DFT results

According to DFT-LDA, lithium iodide [P$\bar{3}$m1] ([1$\bar{1}$00] axis strained uniaxially by +1%) has a strain energy of 0.070 meV/atom and a uniaxial tensile stress (negative in compression) of 0.085 GPa.

At the GGA-PBEsol level, Li2HgSiS2Se2 [C2] shows a conduction-band effective mass of 0.20 mₑ.

According to HSE12s, GaAlTe$_{3}$ [Cc] has a calculated energy gap of 1.20 eV.

At the HSE06+D3 level, bromine chloride [Cmcm] ((100) in-plane biaxial strain of -1%) shows a calculated energy gap of 3.22 eV.

At the PET-OMat-S (machine-learned potential) level, Nb$_{3}$ZrC$_{2}$N$_{2}$ [P4/mmm] shows a bulk modulus K of 271 GPa.

According to HISS, Zn2Sn2AsSb3 [C2] has a hole eff. mass (directional harmonic avg.) of 0.098 mₑ.

At the WC level, GaRh$_{2}$Ta [I4/mmm] (lattice fixed to that of HfRh$_{2}$Ga) shows a density of electronic states g(E) within roughly 0.2 eV on either side of the Fermi level of 0.726 states/eV per atom and an average Fermi velocity of 2.739 10⁵ m/s.

At the PET-MAD-S 1.6 (machine-learned potential) level, SnGaCu$_{2}$Sr [Imm2] shows a bulk modulus K of 63 GPa.

At the HSE06+BSE level, Na$_{2}$KH$_{2}$F [Amm2] shows a binding energy E$_{bind}$ of the lowest momentum-direct exciton of 1.288 eV, an excitation energy of the lowest-lying bright excitonic state of 3.884 eV and a n at 589 nm including e–h interaction of 1.884.

According to r2SCAN+rVV10, AlSiTe [R$\bar{3}$m] has an a-axis lattice constant of 3.994 angstrom, a D$_{calc}$ of 3.723 g cm⁻³, an average distance from each atom to its closest neighbor of 2.498 angstrom, a minimum first-shell distance around Te of 2.645 angstrom and a d$_{max}$ from Te to its first coordination shell of 2.645 angstrom.

At the r²SCAN level, PbPt$_{3}$Ti$_{3}$Si$_{2}$ [Imm2] shows a formation enthalpy of -0.90 eV per atom.

According to r2SCAN+SOC, V$_{3}$Te [Pm$\bar{3}$m] has a formation enthalpy of 0.01 eV per atom.

According to r²SCAN, TaRhNiCu [I-4m2] has a formation enthalpy of -0.36 eV per atom.

At the SevenNet-l3i5 (machine-learned potential) level, TiMo$_{2}$Si$_{3}$ [Amm2] shows a softest optical mode frequency at q = 0 (negative if unstable) of -82.50 cm^-1.

According to GGA-PBEsol, Nb$_{6}$CN$_{2}$ [P$\bar{3}$1m] (remark: without LO-TO splitting) has a highest-frequency Γ mode without LO–TO splitting of 662 cm^-1.

At the r²SCAN level, MoW$_{2}$S$_{3}$Se$_{3}$ [Cm] shows a calculated minimum direct energy gap of 1.638 eV.

According to HSE, W2B [I4/mcm] (-1.5% biaxial strain in the (110) plane) has a density of electronic states g(E) within roughly 0.2 eV on either side of the Fermi level of 0.423 states/eV per atom.

According to HSE, ordered CsGaBr$_{1.5}$Cl$_{1.5}$ [P1] (remark: doubtful: it includes the strain energy of another functional's geometry) has an E$_{mix}$ (ref. CsGaCl$_{3}$ and CsGaBr$_{3}$, both P$\bar{1}$) of -0.142 meV/atom.

At the HSE level, SrC2N2Se2 [C2/c] shows a calculated energy gap of 4.42 eV.

At the GGA-PBEsol level, TiYGe [P4/nmm] shows a softest optical mode frequency at q = 0 (negative if unstable) of 109.8 cm^-1.

At the r²SCAN level, AuCuRb$_{2}$C$_{4}$ [Pmmm] (under an applied pressure of 0.5 GPa) shows a cell volume per atom of 25.0 Å^3/atom.

According to r2SCAN+D3(BJ), HfZrS4 [P-3m1] (+0.75% biaxial strain in the (0001) plane) has a strain energy of 1.248 meV/atom and an avg. in-plane stress (+ = tension) of 1.273 GPa.

According to GGA-PBEsol, MgBa$_{2}$B$_{2}$O$_{6}$ [R$\bar{3}$m] has a formation enthalpy of -2.85 eV per atom.

According to HSE, VLiTe$_{2}$ [P6$_{3}$/mmc] ((0001) in-plane biaxial strain of +2%, no out-of-plane cell relaxation) has a calculated energy gap of 0.45 eV.